DFT results

compound, space group, system, functional, remark, result
Ta5Cr, "C2/m, no. 12", "(100) surface, d_slab = 9.7 Å", r²SCAN, -, work function 3.91 eV
LiZn2GaSe4, "I-42m, no. 121", "Ti on the Ga site, on 1 of 4 sublattice sites", r2SCAN+D3(BJ), -, substitution energy -0.48 eV
MgPd3Au3, "P63/m, no. 176", "(0001) surface, d_slab = 9.3 Å", WC, -, density of states within about 0.2 eV of the Fermi level 0.273 states/eV per atom
CaPtAuAl2, Fmm2, -, HSE, -, elastic Debye temperature 207.6 K
Sc4IrNi2, "R-3m, no. 166", "neutral vacancy on the Sc sublattice (7-fold site), 28-atom supercell, referenced to the pure elements", HSE, doubtful: it includes the strain energy of another functional's geometry, defect formation energy 3.38 eV
Fe5Co4Si3, "Imm2, no. 44", -, SevenNet-0 (machine-learned potential), -, shear modulus (Hill average) 48.65 GPa; Young's modulus (Hill average) 135.4 GPa; highest zone-centre vibration of the computed cell 360.9 cm⁻¹; energy of mixing from Fe3Si and Co3Si in the Fm-3m structure -56.26 meV/atom; Poisson's ratio (Hill average) 0.392; longitudinal speed of sound in a polycrystal 6.033 km/s
TiWO5, "Cm, no. 8", "(010) surface, d_slab = 9.4 Å", MS0, -, ionization potential 6.76 eV
SbAlTe3, P-1, -, GGA-PBEsol, -, volume 34.8 Å³ per atom